Computed values

PBEsol+DMFT run on monoclinic Co₂Se₃ [P2₁/m], uniaxial strain ∥ [001]: -0.5% finished: highest long-lived on-site d-electron moment in the paramagnetic (PM) phase = 0.159 μ_B, largest instantaneous d-shell magnetic moment = 1.368 μ_B, quasiparticle mass enhancement = 1.282
PBEsol+DMFT run on tetragonal MgScRhPt [P4/nmm] finished: highest long-lived on-site d-electron moment in the paramagnetic (PM) phase = 0.056 μ_B, largest instantaneous d-shell magnetic moment = 1.092 μ_B, quasiparticle mass enhancement = 1.050
PBEsol+DMFT run on rhombohedral V₄WC₄N [R3̄m] finished: highest long-lived on-site d-electron moment in the paramagnetic (PM) phase = 0.225 μ_B, largest instantaneous d-shell magnetic moment = 1.762 μ_B, quasiparticle mass enhancement = 1.230
PBEsol+DMFT run on hexagonal TiB₂, shear strain of +1.12% between the [11̄00] and [112̄0] directions finished: highest long-lived on-site d-electron moment in the paramagnetic (PM) phase = 0.029 μ_B, largest instantaneous d-shell magnetic moment = 1.550 μ_B, quasiparticle mass enhancement = 1.085
PBEsol+DMFT run on tetragonal Fe₇Co [I4/mmm] finished: highest long-lived on-site d-electron moment in the paramagnetic (PM) phase = 1.819 μ_B, largest instantaneous d-shell magnetic moment = 2.358 μ_B
PBEsol+DMFT run on MnFe2PtPd2 [C2/m], on the lattice of MnFe2PtNi2 finished: highest long-lived on-site d-electron moment in the paramagnetic (PM) phase = 3.417 μ_B, largest instantaneous d-shell magnetic moment = 3.611 μ_B
PBEsol+DMFT run on Mo3NP [Cmcm], on the lattice of Cr3NP finished: highest long-lived on-site d-electron moment in the paramagnetic (PM) phase = 0.063 μ_B, largest instantaneous d-shell magnetic moment = 1.708 μ_B, quasiparticle mass enhancement = 1.109
PBEsol+DMFT run on rhombohedral MgVH₆ [R3̄m] finished: highest long-lived on-site d-electron moment in the paramagnetic (PM) phase = 1.163 μ_B, largest instantaneous d-shell magnetic moment = 2.138 μ_B, quasiparticle mass enhancement = 2.470
PBEsol+DMFT run on tetragonal CoRu₂Au [P4/mmm] finished: highest long-lived on-site d-electron moment in the paramagnetic (PM) phase = 0.580 μ_B, largest instantaneous d-shell magnetic moment = 1.598 μ_B, quasiparticle mass enhancement = 1.629
PBEsol+DMFT run on trigonal BaMn₂F₆ [P3̄1m] finished: highest long-lived on-site d-electron moment in the paramagnetic (PM) phase = 4.921 μ_B, largest instantaneous d-shell magnetic moment = 4.929 μ_B
PBEsol+DMFT run on Ni6InSb [P4/mmm] finished: highest long-lived on-site d-electron moment in the paramagnetic (PM) phase = 0.140 μ_B, largest instantaneous d-shell magnetic moment = 0.999 μ_B, quasiparticle mass enhancement = 1.665
PBEsol+DMFT run on Y2Ni3MnGe4 [P-4m2], -2.4% biaxial strain in the (001) plane finished: highest long-lived on-site d-electron moment in the paramagnetic (PM) phase = 2.892 μ_B, largest instantaneous d-shell magnetic moment = 3.219 μ_B
PBEsol+DMFT run on tetrataenite (FeNi) finished: highest long-lived on-site d-electron moment in the paramagnetic (PM) phase = 2.058 μ_B, largest instantaneous d-shell magnetic moment = 2.490 μ_B
PBEsol+DMFT run on TaIrCo6 [P4/mmm] finished: highest long-lived on-site d-electron moment in the paramagnetic (PM) phase = 0.426 μ_B, largest instantaneous d-shell magnetic moment = 1.527 μ_B, quasiparticle mass enhancement = 1.576
PBEsol+DMFT run on orthorhombic WCrPt₂ [Cmmm] (remark: not the ground state) finished: highest long-lived on-site d-electron moment in the paramagnetic (PM) phase = 2.776 μ_B, largest instantaneous d-shell magnetic moment = 3.245 μ_B
PBEsol+DMFT run on orthorhombic CdSr₂RhO₅ [Immm], -2.25% (001) biaxial strain, out-of-plane dimension fixed finished: highest long-lived on-site d-electron moment in the paramagnetic (PM) phase = 0.220 μ_B, largest instantaneous d-shell magnetic moment = 1.343 μ_B, quasiparticle mass enhancement = 1.242
PBEsol+DMFT run on Co2Ag [I4/mcm] finished: highest long-lived on-site d-electron moment in the paramagnetic (PM) phase = 1.502 μ_B, largest instantaneous d-shell magnetic moment = 1.814 μ_B, quasiparticle mass enhancement = 5.751
PBEsol+DMFT run on Rb4ZrTiP4 [I222] finished: highest long-lived on-site d-electron moment in the paramagnetic (PM) phase = 0.000 μ_B, largest instantaneous d-shell magnetic moment = 1.525 μ_B
PBEsol+DMFT run on FeTi2Si2 [P4/mbm], on the lattice of FeTi2Ge2 finished: highest long-lived on-site d-electron moment in the paramagnetic (PM) phase = 0.990 μ_B, largest instantaneous d-shell magnetic moment = 1.928 μ_B, quasiparticle mass enhancement = 2.307
PBEsol+DMFT run on cubic Mn₂FeAs [F4̄3m], uniaxial strain ∥ [111]: +1% finished: highest long-lived on-site d-electron moment in the paramagnetic (PM) phase = 2.799 μ_B, largest instantaneous d-shell magnetic moment = 3.098 μ_B
PBEsol+DMFT run on tetragonal Fe₄CoSn₄ [I4/m] finished: highest long-lived on-site d-electron moment in the paramagnetic (PM) phase = 1.611 μ_B, largest instantaneous d-shell magnetic moment = 2.247 μ_B, quasiparticle mass enhancement = 3.288
PBEsol+DMFT run on rhombohedral MnCr₂SiSe₆ [R3], +1% equibiaxial strain in (0001) finished: highest long-lived on-site d-electron moment in the paramagnetic (PM) phase = 4.385 μ_B, largest instantaneous d-shell magnetic moment = 4.439 μ_B
PBEsol+DMFT run on rhombohedral Mn₂CuC [R3̄m], in the unit cell of Mn₂ZnC finished: highest long-lived on-site d-electron moment in the paramagnetic (PM) phase = 2.346 μ_B, largest instantaneous d-shell magnetic moment = 2.846 μ_B
PBEsol+DMFT run on tetragonal ScRu₂Co [P4/mmm] finished: highest long-lived on-site d-electron moment in the paramagnetic (PM) phase = 0.539 μ_B, largest instantaneous d-shell magnetic moment = 1.544 μ_B, quasiparticle mass enhancement = 1.509